Simulation summary

According to rev-vdW-DF2, the band of the Si-Cl stretch of Cl bonded to Si (2 modes per cell) at the reacting site after the step SiH2Cl2(g) → SiH2Cl* + Cl* (at the two atoms of one dimer (bare Si and bare Sn)) on Si(001)-2×1 with all other surface sites capped by H (2.4 nm² per periodic cell) (remark: not checked against measurements; the product may have lower forms) has an infrared band strength per cell for out-of-plane polarisation of 35 km/mol.

At the r2SCAN+rVV10 level, the band of the O-H stretch of hydrogen-bonded OH bonded to Si (one mode per cell) at the reacting site before the step O-H* + O-Hf(NEtMe)3* → (O)2Hf(NEtMe)2* + HNEtMe (earlier: Hf(NEtMe)4 binds at O-H and loses NEtMe as HNEtMe) on amorphous SiO₂ surface carrying 4.1 × 10¹⁴ OH/cm² (1.5 nm² per periodic cell) (remark: not checked against measurements; one small patch, and a learned potential made the glass) shows an infrared band strength per cell for out-of-plane polarisation of 460 km/mol.

According to r2SCAN+rVV10, the band of the antisymmetric Si-N stretch of NH bonded to two Si (one mode per cell) at the reacting site after the step N-H* + SiMe2(NMe2)2 → N-SiMe2(NMe2)* + HNMe2 on β-Si₃N₄(0001) with surface densities of 6.0 nm⁻² for NH₂ and 6.0 nm⁻² for NH (1.5 nm² per periodic cell) (remark: not checked against measurements; the product may have lower forms) has an infrared band strength per cell for out-of-plane polarisation of 120 km/mol.

At the GGA-PBEsol level, the band of the C-N stretch of NH bonded to C and Hf (mixed with the bend of CH bonded to two C; one mode per cell) at the reacting site after the step OH* + aniline → NHPh* + H2O on hydroxylated m-HfO₂(1̄11) with 2.3 terminal and 2.3 bridging OH groups per nm² (1.3 nm² per periodic cell) (remark: not checked against measurements; the product may have lower forms) shows an infrared band strength per cell for out-of-plane polarisation of 25 km/mol.

According to GGA-PBEsol, the band of the Si-O stretch of O bonded to two Al and Si (mixed with the skeletal bend at Si bonded to two C, N and O; one mode per cell) at the reacting site after the step O-H* + SiMe2(NMe2)2 → O-SiMe2(NMe2)* + HNMe2 on hydroxylated α-Al₂O₃(0001) slab bearing 15.3 bridging OH per square nanometer of surface (1.4 nm² per periodic cell) (remark: not checked against measurements; the product may have lower forms; rough, from few k-points) has an integrated IR absorption intensity per cell, summed over both in-plane polarisations of 27 km/mol.

According to GGA-PBEsol, the band of the umbrella of CH3 bonded to N (3 modes per cell) at the reacting site after the step Ge-H* + Hf(NEtMe)4 → Ge-Hf(NEtMe)3* + HNEtMe on H/Ge(100)-(2×1) at 1 ML coverage (one H on each dimerized Ge) (1.3 nm² per periodic cell) (remark: not checked against measurements; the product may have lower forms; rough, from few k-points) has an integrated IR absorption intensity per cell, summed over both in-plane polarisations of 90 km/mol.

At the GGA-PBEsol level, the band of the symmetric N-C stretch of CH3 bonded to N (mixed with the rock of CH3 bonded to N; 3 modes per cell) at the reacting site after the step N-H* + Hf(NMe2)4 → N-Hf(NMe2)3* + HNMe2 on AlN(101̄0) surface with each top-layer Al capped by one NH₂ and each top-layer N by one H (0.9 nm² per periodic cell) (remark: not checked against measurements; the product may have lower forms) shows an infrared band strength per cell for out-of-plane polarisation of 19 km/mol.